First-principles data

At the r2SCAN level, rhombohedral YGaCO (space group R3̄m) (-4.5% uniaxial strain along [1-100], other dimensions held) shows a mean NN distance of 2.050 Å, a shortest O–X distance (X in the first shell) of 1.910 Å and a first-shell O bond distance (max.) of 1.910 Å. At the r2SCAN level, tetragonal HfIrAuSn (space group I4̄m2) (on the lattice of HfIrRhSn) shows a mean NN distance of 2.828 Å and a mean Au-site bond distance (CN = 12) of 2.882 Å. At the r2SCAN level, orthorhombic CsPbBr₃ (cesium lead tribromide) (space group Cmcm) (+3.6% biaxial strain in the (010) plane, other dimensions held) shows a mean NN distance of 3.225 Å, a shortest Br–X distance (X in the first shell) of 3.096 Å and a first-shell Br bond distance (max.) of 3.098 Å. At the r2SCAN level, orthorhombic Mg₂PbGeN₄ (space group Pmn2₁) (on the lattice of Mg2SnGeN4) shows a mean NN distance of 1.932 Å and a mean Pb-site bond distance (CN = 4) of 2.167 Å.